HSE03 predicts that the AuZn5(10-10) surface (P-62m) (16.5 Å thick) has an electron work function of 3.7 eV.
PBEsol predicts that the CdS(110) surface (P4_2/mnm) (12.5 Å thick) (remark: doubtful) has an electron work function of 4.8 eV. In the lab, CdS (P63mc) shows a work function of 4.7 eV.
r2SCAN gives the La2Mn2CGe2(010) surface (C2/m) (4.1 Å thick) (remark: doubtful) an electron work function of 3.0 eV.
rev-vdW-DF2 predicts that the CaPtAl(010) surface (Pbcm) (11.3 Å thick) has an electron work function of 3.6 eV.
HSE12s predicts that the Ti2MoPd(110) surface (Fm-3m) (6.6 Å thick) has an electron work function of 4.5 eV.
HSE06 predicts that the Mg4PdAu2(0001) surface (R-3m) (7.3 Å thick) (remark: doubtful) has an electron work function of 3.4 eV.
PBEsol gives the MnFe2Pt(100) surface (I4/mmm) (3.6 Å thick) (remark: not the ground state) an electron work function of 4.3 eV.
HSE06 predicts that the D024 ZrPt3(0001) surface (P6_3/mmc) (16.2 Å thick) has an electron work function of 5.0 eV.